With r2SCAN, we obtain for orthorhombic LaScO3 (Pnma) a crystal density of 5.78 g/cm^3, an energy relative to competing phases of -62 meV/atom and an atomisation energy per atom of 7.12 eV atom⁻¹. In the lab, LaScO3 (Pnma) shows a density of 5.786 g/cm³ (perovskite, from unit-cell volume).

With r²SCAN+rVV10, we obtain for ordered Cd0.25Zn0.75Se (P-43m, no. 215) a crystal density of 5.43 g/cm^3, an energy relative to competing phases of 13 meV/atom and an atomisation energy per atom of 2.93 eV atom⁻¹.

With r2SCAN, we obtain for Tm2PdGe (P21/m) a crystal density of 9.86 g/cm^3, an energy relative to competing phases of 3 meV/atom and a DOS at the Fermi level of 0.14 per eV per atom.

With r2SCAN, we obtain for GaSbO4 (Cmmm, no. 65) a crystal density of 6.53 g/cm^3, an energy relative to competing phases of -100 meV/atom and an atomisation energy per atom of 4.54 eV atom⁻¹. In experiments on GaSbO4 (rutile, P42/mnm), the density is 6.54 g/cm³.

Calculations on Li2Ga7 (Cm, no. 8) with r²SCAN+rVV10 yield a crystal density of 4.96 g/cm^3, an energy relative to competing phases of -29 meV/atom and an atomisation energy per atom of 2.94 eV atom⁻¹.

With r2SCAN, we obtain for MgAg3In3 (Ia-3d, no. 230) a crystal density of 7.76 g/cm^3, an energy relative to competing phases of 58 meV/atom, an atomisation energy per atom of 2.56 eV atom⁻¹ and a DOS at the Fermi level of 0.36 per eV per atom.

Calculations on MnPd3Cu4 (Pmm2, no. 25) with r2SCAN yield a crystal density of 9.86 g/cm^3, an energy relative to competing phases of 36 meV/atom, an atomisation energy per atom of 4.09 eV atom⁻¹ and a DOS at the Fermi level of 0.36 per eV per atom.

Calculations on Fe13Ge3 (Pm-3m, no. 221) with r2SCAN yield a crystal density of 8.17 g/cm^3, an energy relative to competing phases of 31 meV/atom, an atomisation energy per atom of 4.55 eV atom⁻¹ and a DOS at the Fermi level of 0.66 per eV per atom.

With r2SCAN, we obtain for Ba3Pt2Sb3 (Cmcm, no. 63) a crystal density of 7.62 g/cm^3, an energy relative to competing phases of 28 meV/atom, an atomisation energy per atom of 4.24 eV atom⁻¹ and a DOS at the Fermi level of 0.22 per eV per atom.

With r2SCAN, we obtain for SmMnSi2 (Cmcm) a crystal density of 6.03 g/cm^3, an energy relative to competing phases of -10 meV/atom and a DOS at the Fermi level of 0.29 per eV per atom.

With r2SCAN, we obtain for Mn4Fe2Ga3 (P-3m1, no. 164) a crystal density of 7.34 g/cm^3, an energy relative to competing phases of 52 meV/atom, an atomisation energy per atom of 3.55 eV atom⁻¹ and a DOS at the Fermi level of 0.57 per eV per atom.

With PBEsol, we obtain for Sr2Ag6In (P-3m1, no. 164) a crystal density of 7.75 g/cm^3, an energy relative to competing phases of 40 meV/atom and a DOS at the Fermi level of 0.46 per eV per atom.